- (100) CoCu surface [P4/nmm], 5.4 Å film: MEAM (force field) surface energy per unit area 1.69 J m-2